{"formula": "the gas-phase ligand exchange MoOF4 + SiH2Cl2 → MoH(O)F3 + SiHCl2F", "xc": "ωB97X-D3(BJ)", "Si–F internuclear separation for the new bond in the second-listed product [Å]": 1.59, "Mayer bond order between the newly bonded Si and F atoms in the second product": 1.15, "charge on the silicon centre in the second product by Hirshfeld partitioning [e]": 0.43}
{"formula": "two-atom system of uncharged Cl and Ag in free space", "case": "lowest-lying state found, measured from the free-atom dissociation limit", "xc": "scalar-relativistic r²SCAN", "remark": "not checked against measurements", "E_int at R = 2 Å [eV]": -2.581}
{"formula": "zinc-blende GaAs", "sg": "F-43m", "case": "Si on As's site, charge -1, no free-carrier scattering, 1e20 defects/cm³", "xc": "r²SCAN + T-matrix and Boltzmann transport", "remark": "this method missed its lab check on dopants that give free carriers; the defect's scattering is probably a little low", "average inverse relaxation time for phonon-defect scattering at 0.5 THz [ns⁻¹]": 0.0056, "average inverse relaxation time for phonon-defect scattering at 1 THz [ns⁻¹]": 0.10, "average inverse relaxation time for phonon-defect scattering at 1.5 THz [ns⁻¹]": 0.71, "average inverse relaxation time for phonon-defect scattering at 2 THz [ns⁻¹]": 5.9, "average inverse relaxation time for phonon-defect scattering at 3 THz [ns⁻¹]": 19, "average inverse relaxation time for phonon-defect scattering at 4 THz [ns⁻¹]": 5.2}
{"formula": "amorphous In-Ga-Zn oxide (In:Ga:Zn = 4:1:1)", "case": "O atom (bonded to 3 In and 1 Zn at 1.89 to 2.21 Å), defect-free, quenched sample 3", "xc": "r²SCAN with semicore states", "remark": "such values missed their lab check; a learned potential made the glass; the sign means little, as η is near 1", "C_Q(¹⁷O) [MHz]": -2.24}
{"formula": "a-TiO2 with a surface OH coverage of 4.1 per nm²", "case": "reaction O-H* + butanal → O-(butanal·H)*, slab cell with a surface area of 1.46 nm²", "xc": "ωB97M-V//r²SCAN+rVV10", "remark": "r2SCAN+rVV10 missed its lab check on barriers; one patch of a glass that a learned potential made", "reaction barrier from the adsorbed state [eV]": 0.82, "energy of the transition state with respect to the separated reactants [eV]": -0.43}
{"formula": "amorphous Ta2O5 with 4.7 OH per nm²", "case": "MoO2Cl2 adsorbed on a full inhibitor layer of aniline (bound by aniline + OH* → C6H6N* + H2O; 3.9 per nm²), less one molecule per cell,, 1.27 nm² cell", "xc": "transition-state theory on optB88-vdW//r²SCAN+rVV10", "remark": "not checked against measurements; one patch of a glass that a learned potential made; the slab has a lower form; with estimated vibrations", "activation energy for molecular desorption from the Arrhenius equation at 400 °C [eV]": 0.68, "log10 k_des (k_des in s⁻¹) for desorption of the intact molecule at 250 °C": 11.1, "log10 k_des (k_des in s⁻¹) for desorption of the intact molecule at 400 °C": 12.6}
{"formula": "dissociation of adsorbed CH3CH(CH)OH into adsorbed CH3C(CH)OH and H on Rh(111)", "xc": "optB88-vdW//rev-vdW-DF2", "remark": "not checked against measurements", "reaction energy for separately adsorbed reactants and products [eV]": -0.21}
{"formula": "wurtzite GaN:Mg (6.25% of cation sites) with compensating N vacancies (2.08% of N sites)", "case": "relaxed lattice parameters and positions (zero stress), one Ga45Mg3N47 SQS, no configurational averaging", "xc": "DFT-LDA", "remark": "not checked against measurements", "ε11^S (static, ⊥ c)": 9.90, "c-axis static dielectric constant, strain-clamped": 11.06}
{"formula": "RuSi (ruthenium silicide)", "sg": "Pm-3m, No. 221", "case": "interstitial S atom, in 1 bar H2S + 1 bar H2, provided no compound precipitates", "xc": "r2SCAN meta-GGA", "remark": "not checked against measurements; the small cell strains the interstitial, raising its energy", "log₁₀ solubility of S (S/host atomic ratio) at 100 °C": -95.3, "log₁₀ solubility of S (S/host atomic ratio) at 400 °C": -53.8, "log₁₀ solubility of S (S/host atomic ratio) at 800 °C": -34.4}
{"formula": "two-atom system of uncharged Xe and Hf in free space", "case": "lowest-energy state found, ratio of the interatomic potential to the unscreened nuclear repulsion", "xc": "scalar-relativistic r²SCAN", "remark": "not checked against measurements; lacks spin-orbit coupling, which matters here", "screening function at r = 2 Å": 0.000279, "screening function at r = 2.2 Å": 0.000151, "screening function at r = 2.4 Å": 8.28e-05, "screening function at r = 2.6 Å": 4.42e-05, "screening function at r = 2.8 Å": 2.39e-05, "screening function at r = 3 Å": 1.33e-05}
{"formula": "Mo(110) surface with a 1/2 ML (2×1) oxygen overlayer in threefold sites", "case": "O atom (in C8H8O2Ru; bonded to C, and to 2 Mo of the surface) of reacted tricarbonyl(1,3-cyclohexadiene)ruthenium (split into C8H8O2Ru (on Mo and O) and CO (on Mo)), surface coverage 0.89 nm⁻²", "xc": "PBEsol ΔSCF on r²SCAN+rVV10 geometries", "remark": "its lab check passed, but had no case like this; other products may be lower", "Fermi-referenced O 1s XPS binding energy calibrated to a single measured peak [eV]": 531.86}
{"formula": "gas-phase reaction SnCl3(NH2) → SnCl2(NH2) + Cl", "xc": "a collision-limit estimate on ωB97M-V//PBE0-D3(BJ)", "remark": "not checked against measurements", "log10 of the upper limit to the high-pressure-limit rate constant (s⁻¹) at 200 °C": -22.1, "log10 of the upper limit to the high-pressure-limit rate constant (s⁻¹) at 300 °C": -15.3, "log10 of the upper limit to the high-pressure-limit rate constant (s⁻¹) at 400 °C": -10.5}
{"formula": "ionizing collision of an electron with a free GeH(GeH3) molecule producing Ge(GeH3) + H⁺ + 2e", "xc": "ωB97M-V//ωB97X-D3(BJ)", "remark": "not checked against measurements", "reaction threshold energy from thermochemistry at 0 K [eV]": 16.33}
{"formula": "a-In-Zn-O (cation ratio In:Zn = 1:1)", "case": "Zn atom (bonded to 3 O; to 4 O without the defect; 2.11 Å from the defect) at an O vacancy (charge 0; the missing O was bonded to 2 In and 2 Zn; nearest metals Zn at 1.6 Å, In at 2.0 Å, Zn at 2.1 Å, In at 2.3 Å and Zn at 3.4 Å)", "xc": "LAK on r²SCAN geometries", "remark": "such values missed their lab check; a learned potential made the glass; it may ionize in a larger cell; the sign means little, as η is near 1", "⁶⁷Zn NQCC (C_Q) [MHz]": 38.4}
{"formula": "P on Si's site with added H near the interface of HfO2/SiO2 on Si0.75Ge0.25(001) strained to Si", "case": "3.1 Å into the Si0.75Ge0.25 from interface 1, the upper (001) face of Si0.75Ge0.25 against SiO2", "xc": "HISS", "remark": "one site in one model; one charge is only metastable; the passivant doesn't stay bonded at the defect; its depth differs with its charge; the same calculation in HSE06 missed its lab check", "+1/0 trap level above the Si0.75Ge0.25 valence band edge [eV]": -0.26}
{"formula": "an isolated pair of neutral Fe and Tl atoms", "case": "lowest electronic state found", "xc": "scalar-relativistic r²SCAN", "HOMO energy at 0.35 Å [eV]": -2.21, "HOMO energy at 0.4 Å [eV]": -2.55, "HOMO energy at 0.45 Å [eV]": -3.29, "HOMO energy at 0.5 Å [eV]": -4.82, "HOMO energy at 0.6 Å [eV]": -5.17, "HOMO energy at 0.7 Å [eV]": -4.76}
{"formula": "bixbyite In2O3", "case": "Ni on the In site, charge -1, spin 1, on the In site with 6 O at a mean 2.18 Å, about S6 symmetry, nucleus: In with 6 O at 2.15 to 2.23 Å, 3.3 Å from the atom with the most spin, mean of 6 alike", "xc": "PBEsol on HSE06 geometries", "NQCC of ¹¹⁵In [MHz]": -97.3, "integrated spin magnetization in the atom's Voronoi volume [electrons]": -0.002}
{"formula": "hafnon (HfSiO4)", "case": "La on the Si site", "xc": "HSE06 hybrid DFT", "distance between La and its nearest neighbor O in the 0 charge state [Å]": 2.10, "magnitude of the La displacement from its lattice site for defect charge 0 [Å]": 0.68, "distance between La and its nearest neighbor O in the -1 charge state [Å]": 2.14, "magnitude of the La displacement from its lattice site for defect charge -1 [Å]": 0.66}
{"formula": "gas-phase dissociation SiF3(NHtBu) → SiF2(NHtBu) + F", "xc": "ωB97M-V//ωB97X-D3(BJ)", "remark": "not checked against measurements", "BDE at 0 K [eV]": 7.06}
{"formula": "O vacancy defect near the interface of an amorphous Al2O3 film with a β-Ga2O3(-201) substrate", "case": "6.0 Å into the β-Ga2O3 from interface 1, total charge 0, reaction: the O vacancy + H2 → 2 H on its cations", "xc": "HISS", "remark": "one path at one site in one model; the H2 is bound to the site; the start is hardly a minimum; not checked against measurements", "ETS − EIS [eV]": 0.02, "reaction energy [eV]": -2.11}
{"formula": "Ti(C5H5)Cl3(cr)", "case": "2 formula units per primitive cell of the P21/m molecular crystal", "xc": "r²SCAN-D4//rev-vdW-DF2", "remark": "the same calculation in rev-vdW-DF2 missed its lab check on differences between like compounds", "vibrationless sublimation energy Δ_subE at 0 K [kJ mol⁻¹]": 78.3, "molar sublimation enthalpy Δ_subH_m(298 K) [kJ mol⁻¹]": 72.7, "D4 dispersion correction to the static sublimation energy [kJ mol⁻¹]": 39.1}
{"formula": "(001)-oriented SrTiO3/LaAlO3 perovskite superlattice", "case": "3/1 cation-layer repeat, stress σ = 0, SG P4bm, axes apc ≤ bpc", "xc": "PBEsol on r²SCAN+rVV10 geometries", "remark": "not checked against measurements", "average BEC of Sr along a [e]": 2.53, "average Born effective charge of Sr along the b axis [e]": 2.53, "Born effective charge along c averaged over all Sr ions [e]": 2.69, "average BEC of La along a [e]": 4.34, "average Born effective charge of La along the b axis [e]": 4.34, "Born effective charge along c averaged over all La ions [e]": 4.16}
{"formula": "ferroelectric orthorhombic HfO2", "case": "H-H pair (H_i–H_i), charge +1, spin 1/2, about C1 symmetry, nucleus: O with 4 Hf at 2.12 to 2.21 Å, 2.55 Å from the atom with the most spin", "xc": "DD-PBE0 on HSE06 geometries", "remark": "this charge is never the stable one; the electron may be partly the host's own", "isotropic part of the ¹⁷O hyperfine tensor [MHz]": -14.9, "electron–nuclear dipolar coupling constant T for ¹⁷O (A∥ = A_iso + 2T) [MHz]": -4.16, "¹⁷O CQ [MHz]": -1.38, "integrated spin magnetization in the atom's Voronoi volume [electrons]": 0.039}
{"formula": "wet-etch step in which HF in water breaks the Ga-P bond of the GaP cluster model Ga(OH)2(H2O)-PH2", "case": "microsolvated by 3 extra waters, 1 mol/L etchant, metal binds the entering ligand first", "xc": "LC-ωPBE-D3(BJ)/SMD//B3LYP-D4", "remark": "this method missed its lab check; the change with temperature is unreliable; the metal has fewer neighbors than in many solids, so may react far more easily than its film; the metal may hold too few waters; ωB97M-V's barriers on metals are below measured ones", "log10 of the reaction rate per bond in 1/s from the Eyring equation at 80 °C with 1 M etchant": 3.4}
{"formula": "aqueous cleavage of the Si-H bond of Si(SiH3)(PH2)(OH)-H (a cluster model of silicon with phosphorus) by HF", "case": "microsolvated by 3 extra waters, 1 mol/L etchant, associative route", "xc": "ωB97M-V/SMD//B3LYP-D4", "remark": "this method missed its lab check", "electronic energy of the pre-reaction complex with respect to the separated reactants [kJ mol⁻¹]": -27.3, "electronic energy ΔE of transition state 1 (2 hydrogen transfers and Si–F bond formation) referenced to the free reactants [kJ mol⁻¹]": -2.6, "electronic energy of INT (adduct) relative to infinitely separated reactants [kJ mol⁻¹]": -10.1, "electronic energy of TS2 (Si–H bond cleavage and H transfer) relative to separated reactants [kJ mol⁻¹]": 20.6, "ΔE_elec of the product complex vs. separated reactants [kJ mol⁻¹]": -103.2}
{"formula": "PtSi (platinum silicide)", "sg": "Pnma, No. 62", "case": "free-standing [001] nanowire (d = 0.76 nm), Pt9Si9 per period, 18 atoms in total", "xc": "r2SCAN meta-GGA", "remark": "not checked against measurements; partly reconstructed from the ideal cut", "energy ΔE above the bulk crystalline phase (T = 0 K) [eV/atom]": 0.843, "excess energy per unit nominal surface area at 0 K [J m⁻²]": 1.71}
{"formula": "4H-SiC", "case": "F-N pair (F_C–N_C), 4H polytype, charge +1, spin 1/2, on the hexagonal site of C and the quasi-cubic site of C, about C1 symmetry, nucleus: C with 4 Si at 1.86 to 1.90 Å, 1.86 Å from the atom with the most spin", "xc": "HSE06 hybrid DFT", "remark": "this charge is never the stable one", "carbon-13 contact hyperfine coupling [MHz]": 32.7, "b(¹³C) (where A∥ = a + 2b) [MHz]": 4.30, "integrated spin magnetization in the atom's Voronoi volume [electrons]": 0.055, "PAW-sphere s spin population of the atom [electrons]": 0.005, "Np↑ − Np↓ in the atom's PAW sphere [electrons]": 0.018}
{"formula": "slab model of the monoclinic Hf0.5Zr0.5O2 (100) surface (P21/c, free-standing, 6 cation layers)", "case": "alternately stacked Hf and Zr planes, 2 F replacing one O at a coverage of 2 substitution(s) per 27 Å² cell on each face", "xc": "r²SCAN+rVV10", "remark": "not checked against measurements", "interlayer relaxation between cation layers 1 and 2 relative to the bulk (numbered from the surface, averaged over both faces) [%]": 11.9, "interlayer relaxation between cation layers 2 and 3 relative to the bulk (numbered from the surface, averaged over both faces) [%]": -1.1, "interlayer relaxation between cation layers 3 and 4 relative to the bulk (numbered from the surface, averaged over both faces) [%]": 2.5}
{"formula": "the reaction Rh(acac)* → Rh(CH3C(O)CC(CH3)O)* + H* on Al/Rh-terminated RhAl(110)", "case": "acac: acetylacetonate", "xc": "optB88-vdW//rev-vdW-DF2", "remark": "this method puts whole depositions too far uphill", "reaction energy for separately adsorbed reactants and products [eV]": 0.12}
{"formula": "the Zr adatom on Si/Zr-terminated CrB-type ZrSi(001)", "case": "ideal cut", "xc": "r2SCAN meta-GGA", "remark": "not checked against measurements; its lowest form is Zr on Si's site plus Si adatom; uses lower magnetic states in which it wasn't relaxed; this ideal face wouldn't be stable in equilibrium", "ΔEf^eff vs. stoichiometric bulk at 300 °C [eV]": 1.65}
{"formula": "wurtzite AlN", "sg": "P63mc", "case": "vacancy of Al next to interstitial H, charge -1, spin 1/2, about Cs symmetry, nucleus: N with 3 Al at 1.87 Å, with the most spin", "xc": "HSE06 hybrid DFT", "nitrogen-14 hyperfine interaction tensor eigenvalue closest to zero [MHz]": -8.97, "intermediate-magnitude principal value of the ¹⁴N hyperfine tensor [MHz]": -8.97, "largest-magnitude principal value of the ¹⁴N hyperfine tensor [MHz]": 98.0, "core-polarization correction to the ¹⁴N Fermi-contact hyperfine coupling [MHz]": -35.4}
{"formula": "β-Si3N4(0001) surface with 6.0 NH2/nm² and 6.0 NH/nm²", "case": "reaction N-H* + SiI4 → N-SiI3* + HI (first ligand exchange), lateral cell area of 1.50 nm²", "xc": "RPBE//r²SCAN+rVV10", "remark": "not checked against measurements", "adsorption energy before reaction (negative if bound) [eV]": 0.25, "energy of reaction between isolated reactants and isolated products [eV]": 0.57, "E_rxn with the gaseous product still adsorbed, relative to the separated reactants [eV]": 0.78, "ΔE_des of the gaseous product [eV]": -0.21}